DFT results

compound	symmetry	system	method	remark	result
reaction Al(EtCp)Cl2* → Al(EtCp)Cl* + Cl* on Al/Ir-terminated IrAl(110)	-	-	harmonic transition-state theory on rev-vdW-DF2	this method missed its lab check on barriers	lg(k<sub>fwd</sub>/s⁻¹) at 200 °C 8.5; lg(k<sub>fwd</sub>/s⁻¹) at 300 °C 9.3; lg(k<sub>fwd</sub>/s⁻¹) at 400 °C 9.8; log₁₀(k_−1/s⁻¹), reverse step, per site with θ = 1 for each reacting adsorbate, T = 300 °C 8.8; log10 of the fraction of gas-phase collisions with the surface that lead to reaction at 300 °C 0.0
Li13Sn5	P-3m1	r2SCAN structure	DFT (r2SCAN)	-	specific Sharvin conductance, (0001) plane 0.208 ×10¹⁵ S/m²; specific Sharvin conductance, (10-10) plane 0.333 ×10¹⁵ S/m²; specific Sharvin conductance, (11-20) plane 0.329 ×10¹⁵ S/m²; specific Sharvin conductance, (10-11) plane 0.324 ×10¹⁵ S/m²
monoclinic HfO<sub>2</sub>	P2<sub>1</sub>/c	C<sub>O</sub>–C<sub>O</sub> pair, charge -1, spin 1/2, on the O site with 4 Hf at a mean 2.20 Å and the O site with 3 Hf at a mean 2.08 Å, about C1 symmetry, nucleus: Hf with 5 O at 2.03 to 2.21 Å and 2 C at 2.14 to 2.17 Å, 2.14 Å from the atom with the most spin	hybrid DFT (HSE06)	-	spin-up minus spin-down electron count in the atom's Voronoi cell 0.010 electrons; N<sub>d</sub>↑ − N<sub>d</sub>↓ in the atom's PAW sphere 0.007 electrons
GaN	-	Ga<sub>N</sub> defect, charge state 0, S = 1, approximately C_3v symmetry	hybrid DFT (HSE06)	-	total spin population on the Ga atoms 1.34 electrons; total spin population on the N atoms 0.65 electrons
the gas-phase reaction InCl2(Me-amd) → InCl(Me-amd) + Cl	-	Me-amd: N,N'-dimethylacetamidinato	a collision-limit estimate on CCSD(T)//PBE0-D3(BJ)	not checked against measurements	log10 of an upper bound on the high-pressure rate constant in s⁻¹ at 200 °C -26.1; log10 of an upper bound on the high-pressure rate constant in s⁻¹ at 300 °C -18.5; log10 of an upper bound on the high-pressure rate constant in s⁻¹ at 400 °C -13.2
Al<sub>2</sub>O<sub>3</sub> on (110)-oriented In<sub>0.5</sub>Ga<sub>0.5</sub>As	-	mean line of the regular Al atoms inside the amorphous Al2O3 in a stack	PBEsol on HSE06 geometries	one small model of the interface; the alloy is an ordered stand-in; the frozen core made Al's shifts 12% off in test molecules	RMS deviation of per-atom initial-state Al 2p shifts from their mean 0.32 eV
β-Si<sub>3</sub>N<sub>4</sub>(0001) surface with OH and NH densities of 6.0 and 6.0 nm⁻², respectively	-	H2 adsorbed on a full inhibitor layer of (dimethylamino)trimethylsilane (bound by SiMe3(NMe2) + H* → SiC3H9* + C2H7N; 2.0 per nm²), 1.50 nm² surface unit cell	transition-state theory on ωB97M-V//r2SCAN+rVV10	r2SCAN+rVV10 missed its lab check on layers' densities and losses; the slab has a lower form	log10 of the molecular desorption rate constant in s⁻¹ at 150 °C 12.3; log10 of the molecular desorption rate constant in s⁻¹ at 250 °C 12.1; log10 of the molecular desorption rate constant in s⁻¹ at 350 °C 12.0; log10 of the molecular desorption rate constant in s⁻¹ at 450 °C 12.0
individual Bi atom on the (0001) surface of Ru	-	unreacted with the surface	r2SCAN+rVV10	this method missed its lab check	−E<sub>ads</sub>, relative to the free atom (positive for stable adsorption) 4.30 eV
W_i in amorphous W<sub>36</sub>Si<sub>14</sub>N<sub>50</sub>	-	initially placed in the largest voids and relaxed, averaged over sites	RPBE on r2SCAN geometries	not checked against measurements; a learned potential made the glass; the glass settled further at some sites	E<sub>sol</sub> (ref. bulk W) 0.71 eV
monoclinic Hg<sub>2</sub>AsF<sub>6</sub>	C2/m	r2SCAN-optimized geometry with lattice parameters a < c < b	r2SCAN+SOC + Boltzmann transport with a constant mean free path	the same calculation in r2SCAN missed its lab check; without dispersion, so weakly bound layers or chains may lie too far apart; so anisotropic that a polycrystal's value can lie far from the mean; numerically unsure, as it hardly conducts in one direction	direction-averaged initial slope dρ_H/dB of the ordinary Hall resistivity at 295 K (negative if electron-like) 24.5 ×10⁻¹⁰ m³/C
MoOCl<sub>2</sub> + CH<sub>3</sub>Cl abstraction channel of the gas-phase MoOCl<sub>3</sub> + CH<sub>3</sub> reaction	-	-	CCSD(T)//ωB97X-D3(BJ)	the same calculation in ωB97M-V missed its lab check on activation energies; its basis overbinds saddles with such heavy atoms, so the barrier is probably too low	ΔH‡(298 K) relative to separated reactants on the triplet surface 36.3 kJ mol⁻¹
dehydrated amorphous SiO<sub>2</sub> with strained, exposed Si sites and 1.4 free OH/nm²	-	C atom (bonded to N and 2 C; C-N 1.37 Å, C-C 1.39 to 1.40 Å) of intact adsorbed benzotriazole, adsorption density 0.69 nm⁻²	HSE06 ΔSCF on r2SCAN+rVV10 geometries	not checked against measurements; one small patch, and a learned potential made the glass; the surface is metastable, as it has a lower form	core-level C 1s binding-energy shift (relative to C bonded to N and 2 C in gaseous benzotriazole, 1.36, 1.39 and 1.41 Å from its heavy neighbours) 1.37 eV
the reaction CO2* → CO* + O* on Si-terminated NiSi2(111)	-	-	harmonic transition-state theory on r2SCAN+rVV10//rev-vdW-DF2	the same calculation in rev-vdW-DF2 missed its lab check on barriers	lg(k<sub>fwd</sub>/s⁻¹) at 200 °C 6.7; lg(k<sub>fwd</sub>/s⁻¹) at 300 °C 8.1; lg(k<sub>fwd</sub>/s⁻¹) at 400 °C 9.1; log₁₀(k_−1/s⁻¹), reverse step, per site with θ = 1 for each reacting adsorbate, T = 300 °C 12.2; log10 of the fraction of gas-phase collisions with the surface that lead to reaction at 300 °C -5.8
rhombohedral Al<sub>2</sub>O<sub>3</sub>	R-3c	α-Al2O3 structure type, shear plane (01-12), shear direction [01-1-1], other σ<sub>ij</sub> = 0	HSE06 on r2SCAN geometries	the same calculation in r2SCAN missed its lab check	estimated ideal shear strength (ISS) at the peak strain from r2SCAN 38.1 GPa
the 180° domain wall on (100) in polar orthorhombic (Pca21) Hf0.5Zr0.5O2	-	with the tetragonal pattern reversed and the polar layers in register, cations ordered in planes that alternate along c, at +1% biaxial strain across the polar axis	r2SCAN+rVV10	-	average length of the bonds formed by Hf within a ferroelectric domain 2.154 Å; average length of the bonds formed by Zr within a ferroelectric domain 2.170 Å; mean bond length d<sub>av</sub> of Hf in the domain-wall layer 2.163 Å; mean bond length d<sub>av</sub> of Zr in the domain-wall layer 2.182 Å; avg. Hf bond length, DW migration TS 2.145 Å; avg. Zr bond length, DW migration TS 2.180 Å
Si4O5N2 on Si(001)	-	Si dangling bond (backed by three Si, a model of the Pb1 centre) with added OH near the interface, 1.1 Å into the Si from interface 2	hybrid DFT (HSE06)	one site in one model	net spin moment, q = 0 0.00 Bohr magnetons